Relaxed structures from a DFT study of a free-standing 2.94 nm thick (11-20) film of TaN (P-6m2); 20 atomic layers

They can include metastable forms, forms that only their symmetry keeps from distorting, and reference structures, such as a clean host or a free molecule. Many lattices were held, and may come from another functional.

A film (20 N and 20 Ta atoms), relaxed in PBEsol:
40
Lattice="2.8862 0 0 0 5.0874 0 0 0 42.9" pbc="T T F"
N 1.443 0.985 7.734
Ta 0 2.444 7.67
Ta 0 0.01 9.001
N 1.443 3.41 9.025
N 1.443 0.836 10.504
Ta 0 2.542 10.499
N 1.443 3.389 11.96
Ta 0 5.08 11.952
N 1.443 0.846 13.415
Ta 0 2.539 13.42
N 1.443 3.388 14.88
Ta 0 5.083 14.878
N 1.443 0.843 16.339
Ta 0 2.539 16.34
N 1.443 3.389 17.799
Ta 0 5.084 17.8
N 1.443 0.846 19.26
Ta 0 2.54 19.26
N 1.443 3.389 20.72
Ta 0 5.084 20.72
N 1.443 0.845 22.18
Ta 0 2.54 22.18
N 1.443 3.389 23.64
Ta 0 5.084 23.64
N 1.443 0.845 25.101
Ta 0 2.54 25.1
N 1.443 3.387 26.561
Ta 0 5.083 26.56
N 1.443 0.844 28.02
Ta 0 2.539 28.022
N 1.443 3.389 29.485
Ta 0 5.083 29.48
N 1.443 0.845 30.94
Ta 0 2.537 30.948
N 1.443 3.38 32.396
Ta 0 5.086 32.401
N 1.443 0.866 33.875
Ta 0 2.554 33.899
N 1.443 3.528 35.166
Ta 0 4.988 35.23

A film (20 N and 20 Ta atoms), relaxed in r2SCAN:
40
Lattice="2.8862 0 0 0 5.0874 0 0 0 42.9" pbc="T T F"
N 1.443 0.969 7.62
Ta 0 2.435 7.553
Ta 0 0.011 8.909
N 1.443 3.412 8.914
N 1.443 0.838 10.419
Ta 0 2.544 10.411
N 1.443 3.389 11.883
Ta 0 5.082 11.877
N 1.443 0.848 13.351
Ta 0 2.543 13.355
N 1.443 3.39 14.827
Ta 0 5.086 14.825
N 1.443 0.845 16.298
Ta 0 2.541 16.298
N 1.443 3.389 17.77
Ta 0 5.085 17.77
N 1.443 0.845 19.242
Ta 0 2.541 19.242
N 1.443 3.387 20.714
Ta 0 5.084 20.714
N 1.443 0.844 22.186
Ta 0 2.54 22.186
N 1.443 3.388 23.658
Ta 0 5.084 23.658
N 1.443 0.845 25.13
Ta 0 2.541 25.13
N 1.443 3.388 26.602
Ta 0 5.085 26.602
N 1.443 0.846 28.073
Ta 0 2.542 28.075
N 1.443 3.392 29.549
Ta 0 5.086 29.545
N 1.443 0.846 31.017
Ta 0 2.539 31.023
Ta 0 0.001 32.489
N 1.443 3.382 32.481
N 1.443 0.869 33.986
Ta 0 2.555 33.991
N 1.443 3.513 35.28
Ta 0 4.978 35.347

A film (20 N and 20 Ta atoms, net moment 2.2 μB), relaxed in r2SCAN:
40
Lattice="2.8862 0 0 0 5.0874 0 0 0 42.9" pbc="T T F"
N 1.443 0.962 7.609
Ta 0 2.442 7.553
Ta 0 0.011 8.905
N 1.443 3.41 8.934
N 1.443 0.836 10.415
Ta 0 2.548 10.413
N 1.443 3.392 11.882
Ta 0 5.084 11.878
N 1.443 0.848 13.352
Ta 0 2.542 13.355
N 1.443 3.389 14.826
Ta 0 5.086 14.825
N 1.443 0.845 16.298
Ta 0 2.541 16.298
N 1.443 3.389 17.77
Ta 0 5.085 17.77
N 1.443 0.845 19.242
Ta 0 2.541 19.242
N 1.443 3.388 20.714
Ta 0 5.084 20.714
N 1.443 0.844 22.186
Ta 0 2.54 22.186
N 1.443 3.388 23.658
Ta 0 5.084 23.658
N 1.443 0.845 25.13
Ta 0 2.541 25.13
N 1.443 3.389 26.602
Ta 0 5.085 26.602
N 1.443 0.845 28.074
Ta 0 2.542 28.075
N 1.443 3.391 29.548
Ta 0 5.085 29.545
N 1.443 0.848 31.018
Ta 0 2.54 31.022
Ta 0 0.004 32.487
N 1.443 3.38 32.485
N 1.443 0.867 33.966
Ta 0 2.554 33.995
N 1.443 3.505 35.291
Ta 0 4.985 35.347
